DFT results

HSE06 on r2SCAN+rVV10 geometries predicts that polar orthorhombic (Pca21) Hf0.5Zr0.5O2 with Y on 6.25% of the cation sites and F on 3.12% of the anion sites (stress-free, one quasi-random Hf15Zr15Y2O62F2 cell) (remark: not checked against measurements) has a theoretical bandgap (counting any defect levels) of 5.71 eV.

HSE06 on r2SCAN+rVV10 geometries predicts that brookite TiO2 with 1 Al for Ti and 1 Cl for O in 16 formula units (lowest arrangement found, stress-free, space group P1) (remark: not checked against measurements; the brookite cell's phonons weren't tested) has a theoretical bandgap of 3.97 eV.

HSE06 on r2SCAN+rVV10 geometries gives perovskite CaTiO₃ with 1 Y and 1 Nb both substituting for Ti per 8 formula units (lowest arrangement found, stress-free, space group P1) (remark: not checked against measurements) a theoretical bandgap of 3.92 eV.

HSE06 on r2SCAN+rVV10 geometries predicts that tetragonal HfO₂ (P42/nmc) (clamped to the polar phase's (001) plane at 0% biaxial strain, in its own lowest orientation) (remark: not checked against measurements) has a theoretical bandgap of 6.37 eV.